HSE06 run on CsRbPtC2 (P3m1) finished: lattice constant a = 5.585 Å, lattice constant c = 5.221 Å, density = 5.151 g/cm³, mean distance to the nearest neighbour = 2.208 Å, shortest distance between two atoms = 1.260 Å
r2SCAN run on Ca6Mg2N (Fm-3m) finished: lattice constant a = 10.33 Å, density = 1.829 g/cm³, mean distance to the nearest neighbour = 2.703 Å, shortest distance between two atoms = 2.432 Å